First-principles data

RuRh (R3̄m), (112̄0) face, 5.3 Å thick film
functional: GGA-PBEsol
density of states within about 0.2 eV of the Fermi energy: 1.516 states/eV per atom

ordered Mg₀.₇₅Zn₀.₂₅O (R3̄m), neutral O vacancy (V_{O}) (next to 3 Mg and 3 Zn), simulation box of 32 atoms
functional: PBEsol0
computed largest spacing between adjacent energy levels near the Fermi level: 3.826 eV
computed HOMO-LUMO gap: 3.826 eV

ordered Mg₀.₅Zn₀.₅Se (P3m1), (112̄0) face, 6.2 Å thick film
functional: PBE+D3(BJ)
electron affinity: 3.2 eV

4H-SnS₂
functional: PBE+D3(BJ)
a-axis lattice constant: 3.668 angstrom
c: 11.63 angstrom
measured: a = 3.65, c = 11.8 Å (berndtite-4H)

Ta₈C₅ (R3̄m), neutral Ta vacancy (V_{Ta}) (3-fold site), simulation box of 26 atoms
functional: GGA-PBE
density of states within about 0.4 eV of the Fermi energy: 0.433 states/eV per atom

TaVO₅ (P2₁/m), (010) face, 3.7 Å thick film
functional: r2SCAN+rVV10
ionisation energy: 7.2 eV

KAuS (Cmcm), N at the S position (N_{S}), 1 in every 8 substituted
functional: r²SCAN
net spin magnetisation per cell: 1 μB
maximum spin magnetic moment on a single atom: 0.566 μB

GeSi₅ (Cmc2₁), neutral Si vacancy (V_{Si}) (site 2 of 5), 36-atom cell, Ge-rich growth conditions
functional: GGA-PBE
remark: doubtful
defect formation energy: 3.5 eV

PtPdSi2 (P21/m), (010) surface, 7.2 Å film
functional: GGA-PBE
work function φ: 4.8 eV

ordered Zr₀.₅Ti₀.₅ (C2/m)
functional: LAK
remark: doubtful: it includes the strain energy of another functional's geometry
alloy formation energy referenced to the P63/mmc phases of zirconium and titanium: 69.96 meV per atom

TlNaF2 (R-3m), (11-20) surface, 3.5 Å film
functional: GGA-PBEsol
specific surface energy: 0.2 J m-2

ZrSnTe₄ (P2/m), two-dimensional crystal, 1-layer
functional: PBE+D3(BJ)
remark: doubtful: the k-mesh, or the interpolation on it, may be too coarse
density of states within about 0.2 eV of the Fermi energy: 0.321 states/eV per atom